| Crystal | Space group | Functional | Result |
|---|---|---|---|
| Cs₄Mg₃Cl₁₀ | No. 139 | r2SCAN+rVV10 | me* (DOS) 0.49 mₑ; effective DOS Nc (T = 300 K) 8.5e+18 cm⁻³; spacing of the two lowest CBs 0.35 eV; hole effective mass 3.3 mₑ; valence-band density-of-states effective mass 4.6 mₑ; effective DOS Nv (T = 300 K) 2.5e+20 cm⁻³ |
| C₁₆H₁₅NO₃S | No. 2 | r2SCAN+rVV10 | me* (DOS) 11 mₑ; effective DOS Nc (T = 300 K) 9.7e+20 cm⁻³; spacing of the two lowest CBs 0.02 eV; hole effective mass 8.4 mₑ; valence-band density-of-states effective mass 7.0 mₑ; effective DOS Nv (T = 300 K) 4.6e+20 cm⁻³ |
| LiYPtGe | F-43m | DFT (r2SCAN) | me* (DOS) 0.96 mₑ; effective DOS Nc (T = 300 K) 2.4e+19 cm⁻³; spacing of the two lowest CBs 0.92 eV; hole effective mass 0.24 mₑ; valence-band density-of-states effective mass 1.6 mₑ; effective DOS Nv (T = 300 K) 5.2e+19 cm⁻³ |
| (N₂H₆)(HPO₃F)₂ | No. 15 | r2SCAN+rVV10 | me* (DOS) 0.73 mₑ; effective DOS Nc (T = 300 K) 1.6e+19 cm⁻³; spacing of the two lowest CBs 1.65 eV; hole effective mass 3.9 mₑ; valence-band density-of-states effective mass 7.0 mₑ; effective DOS Nv (T = 300 K) 4.6e+20 cm⁻³ |
| Sr₆Si₂NCl | No. 225 | r2SCAN+rVV10 | me* (DOS) 0.34 mₑ; effective DOS Nc (T = 300 K) 4.9e+18 cm⁻³; spacing of the two lowest CBs 0.00 eV; hole effective mass 0.11 mₑ; valence-band density-of-states effective mass 0.32 mₑ; effective DOS Nv (T = 300 K) 4.5e+18 cm⁻³ |
| GdTbAg₂Se₄ | No. 35 | DFT (r2SCAN) | me* (DOS) 0.38 mₑ; effective DOS Nc (T = 300 K) 5.8e+18 cm⁻³; energy offset of the next same-spin conduction band 0.26 eV; hole effective mass 0.61 mₑ; valence-band density-of-states effective mass 0.59 mₑ; effective DOS Nv (T = 300 K) 1.1e+19 cm⁻³ |
| Sc₃VO₇ | No. 20 | DFT (r2SCAN) | me* (DOS) 2.3 mₑ; effective DOS Nc (T = 300 K) 8.8e+19 cm⁻³; spacing of the two lowest CBs 0.12 eV; hole effective mass 1.7 mₑ; valence-band density-of-states effective mass 1.7 mₑ; effective DOS Nv (T = 300 K) 5.8e+19 cm⁻³ |
| Ba₂CaIn₂O₆ | No. 139 | DFT (r2SCAN) | me* (DOS) 0.37 mₑ; effective DOS Nc (T = 300 K) 5.6e+18 cm⁻³; spacing of the two lowest CBs 1.86 eV; hole effective mass 1.0 mₑ; valence-band density-of-states effective mass 2.0 mₑ; effective DOS Nv (T = 300 K) 6.9e+19 cm⁻³ |
| C12H8Cl2N2Pb | C2/c | r2SCAN+rVV10 | me* (DOS) 1.7 mₑ; effective DOS Nc (T = 300 K) 5.8e+19 cm⁻³; spacing of the two lowest CBs 0.46 eV; hole effective mass 4.0 mₑ; valence-band density-of-states effective mass 5.7 mₑ; effective DOS Nv (T = 300 K) 3.4e+20 cm⁻³ |
| K3TaO4 | I-42m | DFT (r2SCAN) | me* (DOS) 0.60 mₑ; effective DOS Nc (T = 300 K) 1.2e+19 cm⁻³; spacing of the two lowest CBs 2.28 eV; hole effective mass 11 mₑ; valence-band density-of-states effective mass 12 mₑ; effective DOS Nv (T = 300 K) 1e+21 cm⁻³ |
| Ca3V2O8 | R-3m | DFT (r2SCAN) | me* (DOS) 5.2 mₑ; effective DOS Nc (T = 300 K) 2.9e+20 cm⁻³; spacing of the two lowest CBs 0.24 eV; hole effective mass 2.5 mₑ; valence-band density-of-states effective mass 4.0 mₑ; effective DOS Nv (T = 300 K) 2e+20 cm⁻³ |
| K₅TaO₄Cl₂ | No. 38 | DFT (r2SCAN) | me* (DOS) 0.56 mₑ; effective DOS Nc (T = 300 K) 1e+19 cm⁻³; spacing of the two lowest CBs 1.59 eV; hole effective mass 4.9 mₑ; valence-band density-of-states effective mass 8.8 mₑ; effective DOS Nv (T = 300 K) 6.5e+20 cm⁻³ |
| laurionite-type Pb(OH)I | - | DFT (r2SCAN) | me* (DOS) 1.3 mₑ; effective DOS Nc (T = 300 K) 3.8e+19 cm⁻³; spacing of the two lowest CBs 0.00 eV; hole effective mass 1.3 mₑ; valence-band density-of-states effective mass 2.7 mₑ; effective DOS Nv (T = 300 K) 1.1e+20 cm⁻³ |
| NaBCl₄ | No. 121 | DFT (r2SCAN) | me* (DOS) 0.71 mₑ; effective DOS Nc (T = 300 K) 1.5e+19 cm⁻³; spacing of the two lowest CBs 1.19 eV; hole effective mass 1.9 mₑ; valence-band density-of-states effective mass 1.8 mₑ; effective DOS Nv (T = 300 K) 5.9e+19 cm⁻³ |
| C6H8MnN8O4 | Pnnm | r2SCAN+rVV10 | me* (DOS) 15 mₑ; effective DOS Nc (T = 300 K) 1.5e+21 cm⁻³; energy offset of the next same-spin conduction band 0.00 eV; valence-band density-of-states effective mass 20 mₑ; effective DOS Nv (T = 300 K) 2.3e+21 cm⁻³; energy separation to the next valence band of the same spin 0.00 eV |
| BaCr₂(P₂O₇)₂ | No. 2 | r2SCAN+U | me* (DOS) 7.6 mₑ; effective DOS Nc (T = 300 K) 5.2e+20 cm⁻³; energy offset of the next same-spin conduction band 0.00 eV; hole effective mass 15 mₑ; valence-band density-of-states effective mass 12 mₑ; effective DOS Nv (T = 300 K) 1e+21 cm⁻³ |